{"compound": "barium thulium indium selenide Ba2TmInSe5", "space_group": "Cmc2_1, No. 36", "method": "HSE06 hybrid DFT", "electronic permittivity": 5.90, "refractive index": 2.43, "birefringence": 0.084, "reflectance below the gap": 0.174, "electronic polarisability [Å³ per formula unit]": 39.1}
{"compound": "Cu2ZnO3", "space_group": "Pmmn", "method": "r2SCAN and HSE06", "electronic permittivity": 5.04, "ionic permittivity": 7.49, "refractive index": 2.24, "birefringence": 0.375, "reflectance below the gap": 0.147, "electronic polarisability [Å³ per formula unit]": 8.41}
{"compound": "Ca6AlN5", "space_group": "P63/mcm", "method": "HSE06 hybrid DFT", "electronic permittivity": 4.64, "refractive index": 2.15, "birefringence": 0.056, "reflectance below the gap": 0.134, "electronic polarisability [Å³ per formula unit]": 27.1}
{"compound": "barium strontium vanadium oxide Ba2SrV2O8", "space_group": "R3m, No. 160", "method": "HSE06 hybrid DFT", "electronic permittivity": 3.53, "refractive index": 1.88, "birefringence": 0.009, "reflectance below the gap": 0.093, "electronic polarisability [Å³ per formula unit]": 21.7}
{"compound": "gadolinium vanadium oxide Gd3VO7", "space_group": "C222_1, No. 20", "method": "HSE06 hybrid DFT", "electronic permittivity": 4.88, "refractive index": 2.21, "birefringence": 0.056, "reflectance below the gap": 0.142, "electronic polarisability [Å³ per formula unit]": 19.5}
{"compound": "ClDyH2O2", "space_group": "P2_1/m, No. 11", "method": "r2SCAN and r2SCAN+rVV10", "electronic permittivity": 3.36, "ionic permittivity": 6.41, "refractive index": 1.83, "birefringence": 0.058, "reflectance below the gap": 0.086, "electronic polarisability [Å³ per formula unit]": 7.25}
{"compound": "Ba3AlS4Cl", "space_group": "Pnma", "method": "r2SCAN and r2SCAN+rVV10", "electronic permittivity": 4.34, "ionic permittivity": 7.80, "refractive index": 2.08, "birefringence": 0.039, "reflectance below the gap": 0.124, "electronic polarisability [Å³ per formula unit]": 31.0}
{"compound": "Sm(HCO2)3", "space_group": "R3m", "method": "HSE06 hybrid DFT", "electronic permittivity": 2.84, "refractive index": 1.69, "birefringence": 0.018, "reflectance below the gap": 0.065, "electronic polarisability [Å³ per formula unit]": 11.6}
{"compound": "SSiTe", "space_group": "P2_1/c, No. 14", "method": "r2SCAN and r2SCAN+rVV10", "electronic permittivity": 5.71, "ionic permittivity": 1.29, "refractive index": 2.39, "birefringence": 0.387, "reflectance below the gap": 0.168, "electronic polarisability [Å³ per formula unit]": 12.7}
{"compound": "Al2SeS2", "space_group": "I41md", "method": "HSE06 hybrid DFT", "electronic permittivity": 4.37, "refractive index": 2.09, "birefringence": 0.043, "reflectance below the gap": 0.125, "electronic polarisability [Å³ per formula unit]": 15.2}
{"compound": "magnesium zinc oxide Mg5ZnO6", "space_group": "C2/m, No. 12", "method": "HSE06 hybrid DFT", "electronic permittivity": 3.18, "refractive index": 1.78, "birefringence": 0.001, "reflectance below the gap": 0.079, "electronic polarisability [Å³ per formula unit]": 11.3}
{"compound": "Mg2O4Si", "space_group": "I-42d, No. 122", "method": "r2SCAN meta-GGA", "electronic permittivity": 2.66, "ionic permittivity": 6.56, "refractive index": 1.63, "birefringence": 0.010, "reflectance below the gap": 0.058, "electronic polarisability [Å³ per formula unit]": 6.59, "experiment": "Mg2O4Si (forsterite, Pnma): size of the birefringence 0.035 (at 589 nm, gamma minus alpha); Mg2O4Si (olivine): refractive index 1.651 (at 589 nm, mean index)"}
{"compound": "magnesium iron niobium oxide Mg2FeNbO6", "space_group": "R3, No. 146", "method": "HSE06 hybrid DFT", "electronic permittivity": 4.44, "refractive index": 2.11, "birefringence": 0.056, "reflectance below the gap": 0.127, "electronic polarisability [Å³ per formula unit]": 13.5}
{"compound": "Ba2BiO6Sb", "space_group": "R-3, No. 148", "method": "r2SCAN meta-GGA", "electronic permittivity": 4.90, "ionic permittivity": 25.8, "refractive index": 2.21, "birefringence": 0.031, "reflectance below the gap": 0.143, "electronic polarisability [Å³ per formula unit]": 21.2}
{"compound": "CaMnTe2", "space_group": "P-3m1", "method": "HSE06 hybrid DFT", "electronic permittivity": 7.70, "refractive index": 2.77, "birefringence": 0.020, "reflectance below the gap": 0.221, "electronic polarisability [Å³ per formula unit]": 18.6}
{"compound": "betaI-CoLi2O4Si", "method": "r2SCAN+U and HSE06", "electronic permittivity": 2.87, "ionic permittivity": 3.39, "refractive index": 1.69, "birefringence": 0.038, "reflectance below the gap": 0.066, "electronic polarisability [Å³ per formula unit]": 7.51}